DFT results

At the HSE level, BaPd4O8 (space group R-3m, rhombohedral) (remark: doubtful: a missing or small moment may come from starting with too little spin, or none) shows a density of electronic states g(E) within roughly 0.4 eV on either side of the Fermi level of 0.665 states/eV per atom.

According to rev-vdW-DF2, WV2MoSe8 (space group Cm, monoclinic) (biaxially strained by -2.4% in the (100) plane) has a density of electronic states g(E) within roughly 0.4 eV on either side of the Fermi level of 0.486 states/eV per atom, a total energy per atom referenced to zero strain of 14.87 meV per atom and a ⟨σ_∥⟩ (tension positive) of -5.144 GPa.

According to r²SCAN, Mg2Au10AlGa (space group P-4m2, tetragonal) has a density of electronic states g(E) within roughly 0.4 eV on either side of the Fermi level of 0.289 states/eV per atom.

At the r²SCAN level, Ga4Al2N5Sb (space group Cm) (remark: doubtful) shows a density of electronic states g(E) within roughly 0.4 eV on either side of the Fermi level of 0.162 states/eV per atom.

According to r2SCAN+rVV10, V2CrRh5 (space group Cm, monoclinic) has a density of electronic states g(E) within roughly 0.4 eV on either side of the Fermi level of 0.895 states/eV per atom, a near-E_F spin polarization of 12.11 % and a max. atomic spin moment m_s of 2.692 Bohr magnetons.

At the GGA-PBEsol level, Ca2Ru2O7 (space group Fd-3m) shows a density of electronic states g(E) within roughly 0.4 eV on either side of the Fermi level of 0.646 states/eV per atom.

At the r2SCAN-L level, Mg2Hf2SbAs (space group Cmcm, orthorhombic) (biaxially strained by -1% in the (001) plane) shows a density of electronic states g(E) within roughly 0.4 eV on either side of the Fermi level of 0.429 states/eV per atom.

According to vdW-DF2, Y3Cu4Ge4 (space group Immm, orthorhombic) has a density of electronic states g(E) within roughly 0.4 eV on either side of the Fermi level of 0.246 states/eV per atom.

According to r2SCAN+D3(BJ), TiWS3Se (space group P3m1) (on the lattice of NbWS3Se) has a density of electronic states g(E) within roughly 0.4 eV on either side of the Fermi level of 0.262 states/eV per atom, a Hill shear modulus of 30.29 GPa, a Young's modulus (Voigt–Reuss–Hill average) of 75.72 GPa, an elastic tensor component C11 of 191.8 GPa, an elastic tensor component C12 of 54.20 GPa and an elastic tensor component C13 of 8.19 GPa.

According to WC, Hf3Te (space group I-4, tetragonal) has a density of electronic states g(E) within roughly 0.4 eV on either side of the Fermi level of 0.674 states/eV per atom.

According to GGA-PBEsol, Sn6C5Si5 (space group P3m1, trigonal) has a density of electronic states g(E) within roughly 0.4 eV on either side of the Fermi level of 0.196 states/eV per atom.

According to r²SCAN, Mg2Pt4AlGa3 (space group Pmm2, orthorhombic) has a density of electronic states g(E) within roughly 0.4 eV on either side of the Fermi level of 0.328 states/eV per atom and an energy difference ΔE with respect to the Fmm2 ordered configuration of 0.747 meV per atom.

According to HSE, In3AsSb2 (space group P-3m1, trigonal) ([0001] axis strained uniaxially by +0.8%) has a density of electronic states g(E) within roughly 0.4 eV on either side of the Fermi level of 0.429 states/eV per atom.

According to GGA-PBEsol, CuTlSeS (space group P-4) has a density of electronic states g(E) within roughly 0.4 eV on either side of the Fermi level of 0.188 states/eV per atom.

According to GGA-PBEsol, Ta5NbMo6 (space group Immm) (-1.5% biaxial strain in the (100) plane) has a density of electronic states g(E) within roughly 0.4 eV on either side of the Fermi level of 0.681 states/eV per atom, a total energy per atom referenced to zero strain of 8.566 meV per atom and a ⟨σ_∥⟩ (tension positive) of -5.675 GPa.

At the rVV10 level, C10H4Sb2S2 (space group P2_1/c, monoclinic) shows a density of electronic states g(E) within roughly 0.4 eV on either side of the Fermi level of 0.103 states/eV per atom.